DFT results

H-passivated Si(100)-(2×1), each dimer atom bonded to one H, reaction Si-H* + SiMe3Cl → Si-SiMe3* + HCl (ligand exchange on a hydrogen-ended surface), 1.18 nm² surface cell by transition-state theory on ωB97M-V//r2SCAN+rVV10 with a CCSD(T) cluster correction (remark: not checked against measurements) → log10 of the rate of crossing the barrier in s⁻¹ (from the gas at 1 Torr, per free site, 100 °C) -22.0, log10 of the rate of crossing the barrier in s⁻¹ (from the gas at 1 Torr, per free site, 200 °C) -17.1, log10 of the rate of crossing the barrier in s⁻¹ (from the gas at 1 Torr, per free site, 300 °C) -13.9, log10 of the rate of crossing the barrier in s⁻¹ (from the gas at 1 Torr, per free site, 400 °C) -11.6, log10 of the rate constant of crossing the barrier in s⁻¹ (from the adsorbed state, 100 °C) -15.2, log10 of the rate constant of crossing the barrier in s⁻¹ (from the adsorbed state, 200 °C) -9.4
NH₂/NH-terminated amorphous Si₃N₄ (4.3 NH₂/nm², 4.3 NH/nm²), reaction Ru(chd)(CO)3 → RuC9H8O3(NH2)* (in which the surface's Si-N bond parts, with what it took from the surface in brackets; Ru(chd)(CO)3 = tricarbonyl(1,3-cyclohexadiene)ruthenium) at a full inhibitor layer of acetylacetone (enol) (bound by Hacac + NH2* → C5H7O2* + NH3; 3.4 per nm²), 1.16 nm² supercell, gas pressure 10 Pa by transition-state theory on optB88-vdW//r2SCAN+rVV10 (remark: not checked against measurements; from a constrained structure, not a true saddle; its edge-sharing tetrahedra may be unusually reactive; one patch of a glass that a learned potential made; the slab has a lower form; with estimated vibrations) → log10 of the rate constant of the reaction from the adsorbed state in s⁻¹ (250 °C) -32.1
the reaction CF4* → CF3* + F* on Rh(111) by optB88-vdW//rev-vdW-DF2 (remark: not checked against measurements) → reaction energy (each species adsorbed separately) -0.21 eV
surface-bound MoOCl₃ on (101̄1)-oriented hexagonal MoSi₂ with silicon termination by rev-vdW-DF2 (remark: some starts fell apart, so it may be short-lived) → Mo-O bond length within the adsorbate 1.99 Å
uncovered (0001) face of cobalt, surface Co atom (bonded to 9 Co, and to Cl of the adsorbate; 0.1 Å above the adsorbate-free surface's top heavy atom; one of 2 alike) beside intact adsorbed MoO2Cl2, surface coverage 1.19 nm⁻² by r2SCAN ΔSCF on r2SCAN+rVV10 geometries (remark: its lab check passed, but had no case like this; partly dissociated, with a bond stretched by over 18%; at best metastable, as a reacted form is lower; about the mean of a spin-split line) → core-level Co 2p3/2 binding-energy shift (relative to the substrate's own line) -0.17 eV, initial-state part of the Co 2p3/2 shift (relative to the substrate's own line) -0.21 eV, final-state (screening) part of the Co 2p3/2 shift (relative to the substrate's own line) 0.04 eV
uncovered (110) face of tungsten, surface W atom (bonded to 10 W, and to Cl of the adsorbate; level with the adsorbate-free surface's top heavy atom; one of 4 alike) beside reacted TiCl4 (split into Cl2Ti (on W) and 2 × Cl (on W)), surface coverage 0.88 nm⁻² by r2SCAN on r2SCAN+rVV10 geometries (remark: other products may be lower) → Bader charge of W (ground state) 0.14 e, Bader charge of W (with the core hole, counting its charge) -0.43 e, range of the initial-state W 4f7/2 shifts over the like atoms (highest less lowest) 0.09 eV
O-site N dopant in a-InGaZnO₄, charge -1, as a nitride ion, with N bonded to Ga at 1.90 Å, Zn at 1.91 Å, Ga at 2.02 Å, In at 2.10 Å by r2SCAN (remark: a learned potential made the glass) → highest harmonic wavenumber of the defect's atoms, with the host held 690 cm-1, Bader charge of that N -1.57 e
normal spinel MgAl₂O₄, substitutional C impurity at the O site by DD-RSH-CAM (remark: this charge state isn't settled) → distance from the C atom to its nearest neighbour, Al (charge 0) 2.03 Å, displacement of the C atom from the lattice site (charge 0) 0.11 Å, distance from the C atom to its nearest neighbour, Al (charge -1) 1.95 Å, displacement of the C atom from the lattice site (charge -1) 0.06 Å, distance from the C atom to its nearest neighbour, Al (charge -2) 1.90 Å, displacement of the C atom from the lattice site (charge -2) 0.10 Å
bixbyite In₂O₃, substitutional Ba impurity at the In site, at the 8a Wyckoff position with 6 O nearest neighbours, average distance 2.18 Å by HSE06 (remark: a lower state may be missing; a further charge may be stable; not checked against measurements) → highest stable charge 3 e, lowest stable charge -1 e
gaseous Mn(CO), name: carbonylmanganese by ωB97X-D3(BJ) → zero-point energy 0.143 eV
hydroxylated monoclinic ZrO₂(1̄11) with 4.5 bridging OH nm⁻², MoO2Cl2 adsorbed on a full inhibitor layer of acetic acid (bound by AcOH + OH* → C2H3O2* + H2O; 4.5 per nm²), less one molecule per cell,, 1.33 nm² supercell by transition-state theory on ωB97M-V//r2SCAN+rVV10 (remark: not checked against measurements; with estimated vibrations) → Arrhenius activation energy of molecular desorption (400 °C) 2.20 eV, log10 of the rate constant of molecular desorption in s⁻¹ (250 °C) -2.6, log10 of the rate constant of molecular desorption in s⁻¹ (400 °C) 2.1, log10 of the rate constant of molecular desorption in s⁻¹ (550 °C) 5.1
AlN, substitutional Ta impurity at the Al site by DD-RSH-CAM → highest stable charge 2 e, lowest stable charge -1 e
Ti adatom layer on Ti₅Si₃(0001) terminated by both Si and Ti atoms, surface cell area 1.44 nm² by rev-vdW-DF2 (remark: lies above a mixture of thinner and denser layers in rev-vdW-DF2) → work function (6.9 per nm²) 3.69 eV, work function (8.3 per nm²) 3.70 eV, work function (9.7 per nm²) 3.91 eV, work function (11.1 per nm²) 3.85 eV
reaction Ti(N(CH3)2)Cl* → TiCl* + N(CH3)2* on Al-terminated γ-TiAl(110) by rev-vdW-DF2 (remark: this method missed its lab check) → activation barrier from the adsorbed reactant 1.09 eV
amorphous Ga-Zn oxide (Ga:Zn = 1:5), Zn atom (bonded to 4 O at 1.95 to 2.10 Å), defect-free, quenched sample 1 by LAK on r2SCAN geometries (remark: such values missed their lab check; a learned potential made the glass) → quadrupole coupling C_Q of ⁶⁷Zn 18.3 MHz
4H-SiC (P63mc), P on C's site next to a vacancy of Si, on the hexagonal site of Si and the quasi-cubic site of C, net spin 1 μB at charge 0 and 0 μB at charge -1 by r2SCAN (remark: the same atoms are lower as another defect; the spin is unsure; it has rearranged away from the named sites; such energies were too low in their lab check) → vertical photoionization energy (electron release from charge -1) 1.68 eV, vertical emission energy if radiative (hole capture at charge -1) 0.92 eV
Pt2Si (I4/mmm) by r2SCAN+rVV10//rev-vdW-DF2 (remark: not checked against measurements) → harmonic free energy of formation at 200 °C -0.748 eV/atom, harmonic free energy of formation at 300 °C -0.747 eV/atom, harmonic free energy of formation at 400 °C -0.747 eV/atom
amorphous In-Ga-Zn-O (In:Ga:Zn = 5:1:3), O atom (bonded to 2 In and 2 Zn; 3.04 Å from the defect) at an O vacancy (charge +2; the missing O was bonded to 3 In; nearest metals In at 2.3 Å, In at 2.6 Å, In at 2.6 Å, Zn at 2.9 Å and In at 2.9 Å) by LAK on r2SCAN geometries (remark: such values missed their lab check; a learned potential made the glass) → quadrupole coupling C_Q of ¹⁷O 3.13 MHz
aqueous reaction in which the HO₂⁻ anion oxidizes the silicon–germanium bond of the SiGe model cluster Si(GeH₃)₂(OH)-GeH₃, stepwise oxidation mechanism, 3 additional explicit waters, etchant concentration 1 mol/L by PBE0-D3(BJ)/SMD//B3LYP-D4 (remark: this method missed its lab check; the change with temperature is unreliable; ωB97M-V's barriers for Ge and SiGe are far above those from measured etch rates) → log10 of the Eyring rate per bond in s⁻¹ (80 °C, 1 mol/L of etchant) 5.7
Ge(110) covered with hydrogen except at the reacting site, band of the Ge-Si stretch of SiH2 bonded to C and Ge (one mode per cell) at the reacting site after the step SiH3CH3(g) → SiH2CH3* + H* (at two bonded surface atoms (bare Ge and bare Ge)), cell area 1.4 nm² by rev-vdW-DF2 (remark: not checked against measurements; the product may have lower forms) → infrared intensity (per cell, field normal to the surface) 0.0 km/mol
the reaction Al(Me-amd)I* → Al(Me-amd)* + I* on Al/Co-terminated CoAl(110), Me-amd: N,N'-dimethylacetamidinate by optB88-vdW//rev-vdW-DF2 (remark: the same calculation in rev-vdW-DF2 missed its lab check; a bond is so stretched that an adsorbate may be little more than its pieces) → activation barrier from the adsorbed reactant 0.15 eV
surface reaction HCOOH_ads → HCOO_ads + H_ads on Mo(110) with 5.3 × 10¹⁴ cm⁻² of preadsorbed Cl, surface cell area 1.12 nm² by r2SCAN+rVV10//rev-vdW-DF2 (remark: the same calculation in rev-vdW-DF2 missed its lab check on clean surfaces' barriers; the barrier may be too high, as the path starts above the reactants' lowest state; the layer rearranges into a higher form than its reference, and a lower one may exist) → energy of the transition state less that on the clean surface, both relative to the gas 0.79 eV
hydroxylated (0001) slab of hexagonal La₂O₃ (OH coverage: 10.0 nm⁻²), Cl atom (in Cl3Hf; bonded to Hf, and to La of the surface; accepting 2 H bonds from O; one of 2 alike) of the adsorbed product of the step O-H* + HfCl4 → O-HfCl3* + HCl, surface coverage 0.83 nm⁻² by r2SCAN+rVV10 (remark: one of several forms of this termination; the surface is metastable, as it has a lower form; the product may have lower forms) → bond length Cl-Hf 2.50 Å, bond length Cl-La (to the surface) 3.45 Å, shortest hydrogen-bond length from H to its acceptor (accepted from O) 2.49 Å, height above the adsorbate-free surface's top heavy atom 1.6 Å
gaseous Ir(C5Me5), name: (pentamethylcyclopentadienyl)iridium by ωB97X-D3(BJ) (remark: a ground state's spin is unsure) → Hirshfeld charge on the Ir atom -0.03 e, Hirshfeld charge on the pentamethylcyclopentadienyl ligand 0.03 e, Hirshfeld spin population on the Ir atom 1.60, Hirshfeld spin population on the pentamethylcyclopentadienyl ligand 0.40
gaseous ZrCl(NH2)3 by PBE0-D3(BJ) → dipole moment 2.86 D, HOMO energy -7.42 eV, computed HOMO-LUMO gap 6.86 eV, zero-point energy 196.8 kJ/mol, standard entropy at 298 K 394 J/(mol K), harmonic wavenumber of the strongest infrared band 640 cm-1
LaF₃(0001), reaction La* + 3 F* + Hacnac(g) → La vacancy + LaF2(acnac)(g) + HF(g) (acnac = 4-iminopent-2-en-2-olate) at a top La atom (originally bonded to 9 F), 1.33 nm² surface cell by rev-vdW-DF2//r2SCAN+rVV10 (remark: r2SCAN+rVV10 missed its lab check on which materials etch) → overall reaction energy per atom removed 5.38 eV
RuAl (#221), antiphase boundary with (110) as its boundary plane, fault vector 1/2[11̄1], laterally relaxed away from the ideal geometry, at 2% biaxial tension in the fault plane by r2SCAN (remark: this method missed its lab check) → fault energy 656 mJ/m²
two-atom system of uncharged F and V in free space, lowest unrestricted SCF solution located by scalar-relativistic LDA (remark: unlike r2SCAN's) → net number of unpaired spins (0.125 Å apart) 0.00, net number of unpaired spins (0.15 Å apart) 0.00, net number of unpaired spins (0.5 Å apart) 2, net number of unpaired spins (1.3 Å apart) 2
gaseous Si(iPr)Cl, name: chloro(isopropyl)silicon by ωB97M-V//ωB97X-D3(BJ) (remark: not checked against measurements) → adiabatic ionization energy 8.16 eV
hydroxylated α-Al2O3(0001), with 15.3 bridging OH per nm², intact adsorbed Hf(OEt)4, coverage 0.73 per nm² by r2SCAN on r2SCAN+rVV10 geometries → shift of the vacuum level by the adsorbate (relative to the adsorbate-free surface) -0.20 eV
cubic BAs (#216), substitutional O impurity at the As site, Q = -1 e, N_unpaired = 2, off-site relaxation of O, free-carrier scattering omitted, N_defect = 1 x 10^20 cm^-3 by PBEsol (partly with r2SCAN force constants) + T-matrix and Boltzmann transport (remark: the same calculation in r2SCAN missed its lab check on dopants that give free carriers; leaves out scattering by the defect's spin or reorientation; from a small supercell, whose images affect the defect strongly) → lattice thermal conductivity at 200 K 153 W/(m K), lattice thermal conductivity at 400 K 92.8 W/(m K), lattice thermal conductivity at 600 K 73.8 W/(m K)
methyl-terminated amorphous SiO₂ with residual OH (2.8 Si-CH₃ and 1.4 OH per nm²), a model of SiOCH, tris(dimethylamino)(methyl)silane adsorbed, 1.45 nm² supercell by transition-state theory on rev-vdW-DF2//r2SCAN+rVV10 (remark: not checked against measurements; one patch of a glass that a learned potential made; the slab may have a lower form) → Arrhenius activation energy of molecular desorption (250 °C) 0.73 eV, log10 of the rate constant of molecular desorption in s⁻¹ (150 °C) 9.7, log10 of the rate constant of molecular desorption in s⁻¹ (250 °C) 11.4, log10 of the rate constant of molecular desorption in s⁻¹ (350 °C) 12.5